Ga₃InN₂As₂ (Pm), neutral As monovacancy (next to 4 Ga), 32-atom cell, μ_i = μ_i(pure element) by r²SCAN -> formation energy 1.2 eV
Pd₆BaSi₄ (P-6m2) by HSE06 -> density of states within about 0.4 eV of the Fermi level 0.319 states/eV per atom
α-silver gallate, substitutional vanadium on the Ag site, substituted fraction x = 1/7 by LDA (remark: doubtful: the moment doesn't fit the electron count, so bands are partly filled on this k-mesh) -> net spin moment of the cell 2.193 μB, largest spin moment on one atom 1.768 μB
CdPb₂SeTe₂ (C2/m) by HISS -> computed band gap 0.8 eV
Zn₁₀PdNi (Imm2) by HSE06 -> density of states within about 0.4 eV of the Fermi level 0.240 states/eV per atom, energy of mixing from PdZn5 and NiZn5 in the P-62m structure 1.455 meV/atom
Li4Rh2AlGa (P-4m2) by SCAN+rVV10 -> volume 13 Å³ per atom
VTi₃C₂N₂(0 1 0) (C2/m), 4.5 Å thin film by PET-OMat-S (machine-learned potential) -> surface energy 2.9 J/m²
InRh₂Zr₂(1 0 0) (P4/mbm), 7.5 Å thin film by r²SCAN -> mean distance to the nearest neighbour 2.716 Å, distance between the film's outermost nuclei 5.822 Å, shortest distance between two atoms 2.639 Å
cubic perovskite strontium metasilicate, substitutional Mo on the Si site, substituted fraction x = 1/8 by r2SCAN+D3(BJ)-ATM (remark: doubtful) -> computed widest gap near the Fermi level 1.654 eV
MoHfO₄ (I4₁/amd), substitutional Bi on the Mo site, substituted fraction x = 1/4 by PBEsol+DMFT -> largest lasting moment of a d shell in the paramagnet 1.846 μB, largest instantaneous moment of a d shell 2.206 μB
Cd3HgZn2S6 (P3m1), Al substituting for Cd (site 1 of 3), 1 in 12 by r²SCAN -> substitution energy 0.0 eV
NbHf₃CN₂(0 1 0) (Imm2), 9.0 Å thin film by PBEsol -> work function 3.2 eV
AgYSrSe₃(1 0 0) (P2₁/m), 8.0 Å thin film by HSE06 (remark: doubtful: it includes the strain energy of another functional's geometry) -> surface energy 0.7 J/m²
ZnCd₃SSe₃ (Pm), substitutional Au on the Cd site (site 1 of 3), substituted fraction x = 1/12 by HSE06 (remark: doubtful: it includes the strain energy of another functional's geometry) -> substitution energy 2.6 eV
SrS₃ (strontium trisulfide) (P-42₁m), (1 0 0) slab, 6.7 Å thin film by mBEEF -> electron affinity 3.9 eV
La6Ag5Al, (010) film, about 8 Å thick ({110} on the underlying cubic axes), with Mg for the outermost Ag by PBEsol+D3(BJ) -> work function 3.4 eV
Zr2Se3Te, neutral Se vacancy (site 1 of 3) in a sheet, 36-atom cell by r²SCAN -> computed widest gap near the Fermi level 0.755 eV, computed gap between filled and empty levels 0.000 eV
HfBa₂Se₄(1 0 0) (I4/mmm), 12.8 Å thin film by LDA -> ionization energy 4.6 eV
ordered Sr₀.₅Ca₁.₅Ge (Pmc2₁) by HSE06 -> formation energy -0.6 eV per atom
Bi₆AuPd₃Sb₂ (R-3), substitutional Ag on the Au site, substituted fraction x = 1/4 by r²SCAN -> density of states within about 0.4 eV of the Fermi level 0.425 states/eV per atom
AuRa₂O₃, (001) film, approximately 13 Å thick, indexed in the unit cell of the ordered structure by PBEsol -> lattice constant a 3.854 Å, lattice constant b 4.474 Å, mean distance to the nearest neighbour 2.298 Å, height between the outermost atoms 10.78 Å
Ga₂AgPt₃(1 1 0) (P4/mmm), 8.1 Å thin film by r²SCAN -> surface energy 1.2 J/m²
Ti₃WC₄(1 0 0) (I4/mmm), 4.3 Å thin film by PBEsol -> work function 3.7 eV
Sc₄AsBi₃ (Cmmm), neutral Bi monovacancy (site 2 of 2), 32-atom cell, μ_i = μ_i(pure element) by BLYP (remark: doubtful: it includes the strain energy of another functional's geometry) -> formation energy 2.0 eV